PBEsol run on hydroxylated α-Al₂O₃(0001) surface with 15.3 bridging OH groups per nm², band of the bend of OH bonded to two Al (mixed with the bend of OH bonded to two Al and Mo; the 2nd highest in wavenumber of 4 such; 5 modes per cell) at the reacting site after the step O-H* + O-MoF5* → (O)2MoF4* + HF (earlier: MoF6 binds at O-H and loses F as HF), 1.4 nm² cell (remark: such values missed their lab check in r2SCAN+rVV10; the product may have lower forms) finished: intensity-weighted band centre (harmonic) = 923 1/cm
r²SCAN+rVV10 run on hydroxylated m-HfO₂(1̄11) with 2.3 terminal and 2.3 bridging OH groups per nm², band of the bend of CH bonded to two C (the 6th highest in wavenumber of 9 such; 3 modes per cell) at the reacting site after the step OH* + aniline → NHPh* + H2O, 1.3 nm² cell (remark: such values missed their lab check in r2SCAN+rVV10; the product may have lower forms) finished: intensity-weighted band centre (harmonic) = 1005 1/cm, harmonic wavenumber after deuteration (H → D) = 877 1/cm
RPBE at r²SCAN's lattice run on diamond cubic Si in Fd-3m, interstitial H next to interstitial N, charge 0, C1 symmetry, local vibrational mode: the highest of 4, mainly a stretch of N-H (remark: the structure may be metastable in r2SCAN) finished: vibrational wavenumber in the harmonic approximation using a cell with 64 sites and a single k point = 3305 1/cm
rev-vdW-DF2 run on amorphous SiO₂ surface model (OH coverage = 4.1 nm⁻²), band of the antisymmetric deformation of CH3 bonded to N (mixed with the antisymmetric deformation of CH3 bonded to C; scissor of CH2 bonded to C and N; 6 modes per cell) at the reacting site after the step O-H* + Hf(NEtMe)4 → O-Hf(NEtMe)3* + HNEtMe, 1.5 nm² cell (remark: such values missed their lab check in r2SCAN+rVV10; one small patch, and a learned potential made the glass; the product may have lower forms) finished: intensity-weighted band centre (harmonic) = 1426 1/cm
HSE06-D3(BJ) run on β-Si₃N₄(0001) surface terminated with 6.0 NH₂ and 6.0 NH per nm², band of the N-H stretch of hydrogen-bonded NH bonded to two Si (the higher in wavenumber of 2 such; one mode per cell) at the reacting site after the step N-H* + SiMe3Cl → N-SiMe2Cl* + CH4, 1.5 nm² cell (remark: such values missed their lab check in r2SCAN+rVV10; the product may have lower forms) finished: vibrational frequency in the harmonic approximation = 3366 1/cm
PBEsol at r²SCAN's lattice run on 4H-SiC in P63mc, Al on Si's site next to interstitial F, 4H polytype, charge 0, Cs symmetry, local vibrational mode: the 3rd highest of 4, mostly of atoms other than the defect's F and Al, in a phonon gap (remark: its lab check passed, but had no case like this) finished: vibrational frequency in the harmonic approximation = 694 1/cm